r2SCAN+rVV10 on r2SCAN geometries predicts that an extra Ru atom in amorphous Y2Si2O7 (mean over cells' lowest sites) (remark: not checked against measurements; a learned potential made the glass) has a (4+/3+) defect level above the top of the valence band of 0.74 eV, a (3+/2+) defect level above the top of the valence band of 1.45 eV, a (2+/+) defect level above the top of the valence band of 2.50 eV, a (+/0) defect level above the top of the valence band of 2.99 eV and a (0/-) defect level above the top of the valence band of 3.19 eV.
HSE06 predicts that B on O's site in HfZrO4 (Cmmm) (on the 4j site with 2 Hf + 1 Zr neighbours at a mean 2.10 Å) (remark: the host's gap may be too narrow) has a (3+/3-) defect level above the top of the valence band of 4.18 eV and a (3+/3-) defect level below the bottom of the conduction band of 1.14 eV.
PBEsol on r2SCAN geometries gives nickel interstitial in hydrogenated SiCN glass, 39 at.% hydrogen (energetically preferred site of each cell, arithmetic mean over cells) (remark: not checked against measurements; the glass is a bond-switching model; this method may prefer other sites; charge or spin leaves the guest in some cells; inside a band) a (3+/2+) defect level above the top of the valence band of -1.16 eV.
G0W0 from r2SCAN + r2SCAN relaxation energies gives a C atom occupying an Al lattice site in Al$_3$YN$_4$ (No. 8) (ordered alloy, Wyckoff position 2a, coordinated by 4 N at an average distance of 1.96 Å) (remark: the host's gap may be too narrow; not converged with the cell's size; not checked against measurements) a (+/-) defect level above the top of the valence band of 2.66 eV.
HSE06 predicts that antimony atom replacing selenium in a free-standing InSe monolayer (remark: a charge is only barely stable; such values missed their lab check) has a (+/0) defect level above the top of the valence band of 0.05 eV, a (+/0) defect level below the bottom of the conduction band of 2.22 eV and a position of the +1/0 defect transition level relative to E$_{vac}$ of -6.38 eV.
r2SCAN with HSE06 band edges + a polaron self-interaction correction predicts that a Si atom occupying a Ti lattice site in rutile titanium dioxide (remark: a charge may not be stable; may be too deep; the host's gap is unsure; the carriers probably lie mostly on the host's atoms) has a (2+/+) defect level above the top of the valence band of 0.26 eV and a (2+/+) defect level below the bottom of the conduction band of 3.11 eV.
HSE06 predicts that a Pd atom occupying a Sn lattice site in tetragonal rutile tin dioxide (remark: less sure for a partly filled d or f shell; the host's gap may be too narrow) has a (+/0) defect level above the top of the valence band of 0.21 eV and a (+/0) defect level below the bottom of the conduction band of 2.65 eV.
r2SCAN+rVV10 predicts that a cross-layer V_S–V_S divacancy in free-standing monolayer 1T-PtS$_2$ (remark: such values missed their lab check) has a (+/0) defect level above the top of the valence band of 0.30 eV, a (+/0) defect level below the bottom of the conduction band of 1.76 eV, a position of the +1/0 defect transition level relative to E$_{vac}$ of -6.38 eV, a (0/-) defect level above the top of the valence band of 1.65 eV, a (0/-) defect level below the bottom of the conduction band of 0.41 eV and a position of the 0/-1 defect transition level relative to E$_{vac}$ of -5.03 eV.
DD-RSH-CAM + a hydrogenic model with r2SCAN's band mass gives P on Ge's site in GeSi3 (P-4m2) (an ordered alloy) (remark: this method missed its lab check) a (+/0) defect level above the top of the valence band of 0.87 eV and a (+/0) defect level below the bottom of the conduction band of 0.03 eV.
G0W0 from r2SCAN + r2SCAN+rVV10 relaxation energies predicts that Ti on Mo's site in 2H-MoSe2 (P63/mmc) (remark: less sure for a partly filled d or f shell; not converged with the cell's size; not checked against measurements) has a (-/2-) defect level above the top of the valence band of 0.73 eV.
r2SCAN with HSE06 band edges gives a S atom occupying an O lattice site in α-quartz silica (remark: the host's gap may be too narrow; the carriers probably lie mostly on the host's atoms) a (+/0) defect level above the top of the valence band of 1.68 eV and a (+/0) defect level below the bottom of the conduction band of 6.12 eV.
HSE06 on r2SCAN geometries predicts that an extra Cu atom in amorphous TiSi2O6 (mean over cells' lowest sites) (remark: not checked against measurements; a learned potential made the glass) has a (2+/+) defect level above the top of the valence band of 1.54 eV.